formula  space group  system  theory  remark  base-10 logarithm of the number of vacancies per host atom needed to bind half of the boron atoms at 100 °C  base-10 logarithm of the number of vacancies per host atom needed to bind half of the boron atoms at 400 °C  base-10 logarithm of the number of vacancies per host atom needed to bind half of the boron atoms at 800 °C
TiAlN2  I41/amd  B trapped at a vacancy of Al  PBEsol on rescaled r2SCAN geometries  not checked against measurements; the lone vacancy reconstructs, with one Ti atom moved from its own site to a site of Al  -56.4  -31.3  -19.7